First-principles data

## InAl3P3Sb (R3m, rhombohedral)
r²SCAN results
remark: without LO-TO splitting
highest zone-center phonon: 444 cm-1

## TaHfMo2P4 (Pmm2, orthorhombic)
PET-OMAD-S (machine-learned potential) results
remark: without LO-TO splitting
highest zone-center phonon: 420 cm-1

## wurtzite-stannite Cu2CdSiS4, uniaxially strained by -0.75% along [010]
r²SCAN results
remark: without LO-TO splitting
highest zone-center phonon: 519 cm-1

## LaAg4In (F-43m, cubic)
MACE-MPA-0 (machine-learned potential) results
remark: without LO-TO splitting
highest zone-center phonon: 195 cm-1

## Ga2Al2As3Bi (Fmm2, orthorhombic)
GFN1-xTB (tight binding) results
remark: without LO-TO splitting
highest zone-center phonon: 309 cm-1

## MgIn2HfO6 (R3, rhombohedral)
r²SCAN results
remark: without LO-TO splitting
highest zone-center phonon: 669 cm-1

## Cs2YbCl4 (I4/mmm, tetragonal), (001)-plane biaxial strain: +1.5%, cell clamped out of plane
GGA-PBEsol results
remark: without LO-TO splitting
highest zone-center phonon: 227 cm-1

## GaPSe4 (P-42c)
PET-OMat-S+D3(BJ) (machine-learned potential) results
remark: doubtful: it relaxed to a cell whose proportions differ from the given one's by over 8%; without LO-TO splitting
highest zone-center phonon: 421 cm-1

## GeSi5N8 (F-43m, cubic), pressure: 4 GPa
r²SCAN results
remark: without LO-TO splitting
highest zone-center phonon: 1007 cm-1

## Ti6PdPt (Pm-3, cubic)
EAM (force field) results
remark: without LO-TO splitting
highest zone-center phonon: 410 cm-1

## Fr2CdH4 (I4/mmm, tetragonal), +3.6% shear deformation between [001] and [110]
PET-MAD-S 1.6+D3(BJ) (machine-learned potential) results
remark: doubtful: it relaxed to a cell whose proportions differ from the given one's by over 8%; without LO-TO splitting
highest zone-center phonon: 1168 cm-1

## RaAuSeF (P4/nmm, tetragonal), -0.5% (110) biaxial strain
PET-MAD-S 1.6 (machine-learned potential) results
remark: without LO-TO splitting
highest zone-center phonon: 237 cm-1